Crystal, Space group, System, Theory, Defect formation energy [eV]
Mo2S3Se, R3m, "neutral Mo vacancy (site 4 of 4), 36-atom cell, from the pure elements", r2SCAN+D3(BJ), 6.00